Simulation summary

1. ligand-exchange pathway from Ti(CH3)Cl3 + BCl3 to TiCl4 + BCl2CH3 in the gas phase: r2SCAN-D4//ωB97X-D3(BJ) (remark: not checked against measurements) activation enthalpy at 298 K (from separated reactants, singlet path) 69.7 kJ/mol
2. gas-phase addition Mo((CH3)3CN)2(N(CH3)2)2 + SiH4 → Mo((CH3)3CNH)((CH3)3CN)(N(CH3)2)2(SiH3): PBE0-D3(BJ)//ωB97X-D3(BJ) (remark: not checked against measurements) activation enthalpy at 298 K (from separated reactants, singlet path) 150.3 kJ/mol
3. the gas-phase oxidative addition Mo(CH2CHCHCH2)2 + NH3 → MoH(CH2CHCHCH2)2(NH2): PW6B95-D3(BJ)//ωB97X-D3(BJ) (remark: the same calculation in ωB97M-V missed its lab check on activation energies) activation enthalpy at 298 K (from separated reactants, triplet path) 72.2 kJ/mol
4. gas-phase proton-transfer reaction Ni(CH2CHCH2)2 + CH3CH2OH → Ni(CH2CHCH2)(CH3CH2O) + CH3CHCH2: r2SCAN-D4//ωB97X-D3(BJ) (remark: the same calculation in ωB97M-V missed its lab check on activation energies; the saddle lies below the separated products) activation enthalpy at 298 K (from separated reactants, singlet path) 27.8 kJ/mol
5. gas-phase reaction of AlH(CH3)2 with CH3C(O)OH to form Al(CH3C(O)O)(CH3)2 by proton transfer and H2 elimination: CCSD(T)//ωB97X-D3(BJ) (remark: the same calculation in ωB97M-V missed its lab check on activation energies) activation enthalpy at 298 K (from separated reactants, singlet path) -111.9 kJ/mol
6. gas-phase proton-transfer reaction TaI5 + PH3 → Ta(PH2)I4 + HI: ωB97M-V//ωB97X-D3(BJ) (remark: this method missed its lab check on activation energies) activation enthalpy at 298 K (from separated reactants, singlet path) 68.6 kJ/mol
7. Pt(CH2CHCH2)2 + HCl → PtH(CH2CHCH2)2Cl (gas phase, oxidative addition): ωB97M-V//ωB97X-D3(BJ) (remark: this method missed its lab check on activation energies) activation enthalpy at 298 K (from separated reactants, singlet path) 90.7 kJ/mol
8. gas-phase protolysis Ti(CH3)2Cp2 + HCOOH → Ti(HCOO)(CH3)2Cp + CpH: ωB97M-V//ωB97X-D3(BJ) (remark: this method missed its lab check on activation energies; part of the path wasn't followed, so the barrier may be higher) activation enthalpy at 298 K (from separated reactants, singlet path) 98.0 kJ/mol
9. the gas-phase ligand exchange SiH2I2 + SiCl(CH3)3 → SiHClI2 + SiH(CH3)3: PBE0-D3(BJ)//ωB97X-D3(BJ) (remark: not checked against measurements) activation enthalpy at 298 K (from separated reactants, singlet path) 158.5 kJ/mol
10. gas-phase proton-transfer reaction SiF4 + (CH3)3CNH2 → SiF3NHC(CH3)3 + HF: r2SCAN-D4//ωB97X-D3(BJ) (remark: the same calculation in ωB97M-V missed its lab check on activation energies) activation enthalpy at 298 K (from separated reactants, singlet path) 79.1 kJ/mol
11. gas-phase proton-transfer reaction TaBr4F + HF → TaBr3F2 + HBr: ωB97M-V//ωB97X-D3(BJ) (remark: this method missed its lab check on activation energies) activation enthalpy at 298 K (from separated reactants, singlet path) -7.7 kJ/mol
12. abstraction reaction Ga(CH3)3 + Br → Ga(CH2)(CH3)2 + HBr in the gas phase: ωB97M-V//ωB97X-D3(BJ) (remark: this method missed its lab check on activation energies; the saddle lies below the separated products) activation enthalpy at 298 K (from separated reactants, doublet path) 41.0 kJ/mol
13. the gas-phase protolysis SiCl(CH3)3 + CH3CH2OH → SiCl(CH3)2(OCH2CH3) + CH4: r2SCAN-D4//ωB97X-D3(BJ) (remark: the same calculation in ωB97M-V missed its lab check on activation energies) activation enthalpy at 298 K (from separated reactants, singlet path) 143.9 kJ/mol
14. gas-phase reaction Ir(hfac)(CO)2 + CH3OH → IrH(CH3O)(hfac)(CO)2, hfac: hexafluoroacetylacetonate: PW6B95-D3(BJ)//ωB97X-D3(BJ) (remark: the same calculation in ωB97M-V missed its lab check on activation energies) activation enthalpy at 298 K (from separated reactants, singlet path) 161.9 kJ/mol
15. gas-phase protolysis NbH3Cp2 + HCl → NbH2Cp2Cl + H2: ωB97M-V//ωB97X-D3(BJ) (remark: this method missed its lab check on activation energies) activation enthalpy at 298 K (from separated reactants, singlet path) 65.5 kJ/mol
16. gas-phase proton-transfer reaction Ru(OH)F4 + H2O → Ru(OH)2F3 + HF: PW6B95-D3(BJ)//ωB97X-D3(BJ) (remark: the same calculation in ωB97M-V missed its lab check on activation energies; spin-contaminated) activation enthalpy at 298 K (from separated reactants, doublet path) 0.6 kJ/mol